Simulation summary

Task: estimate the r2SCAN+D4 result for monoclinic CdH4O4Zn (Cc).
Answer: density 4.58 g/cm³ and energy above competing phases 18 meV/atom

Q: What does r2SCAN+rVV10 give for α-O4Sr2V (I4/mmm)?
A: The density is 5.32 g/cm³, the energy above competing phases is -8 meV/atom, the cohesive energy is 6.00 eV/atom and the states at Fermi level is 0.25 per eV per atom.

Q: What does r2SCAN give for rhombohedral CoFe3O6 (R-3)?
A: The density is 5.56 g/cm³, the energy above competing phases is 31 meV/atom and the cohesive energy is 5.14 eV/atom.

Task: estimate the r2SCAN result for triclinic CaLi3N3Si (P-1).
Answer: density 2.66 g/cm³, energy above competing phases 14 meV/atom and cohesive energy 4.28 eV/atom